With r2SCAN+U, we obtain for SrCrAcO4 in I4mm a ferromagnetic stabilization energy at fixed geometry of -79.9 meV per magnetic atom, a Δ(E_AFM − E_FM) per +1% volumetric strain of 3.79 meV per magnetic atom, a ratio of local moment magnitudes in the ferromagnetic state to those in the antiferromagnetic state of 1.01, a volume expansion with ferromagnetically aligned spins relative to antiferromagnetically aligned spins of 0.41 %, a −Δ(E_FM − E_AFM)/(E_FM − E_AFM) for a 1% volume increase of 4.7 % and an AFM stabilization energy relative to FM order at identical geometry of 80 meV per magnetic atom.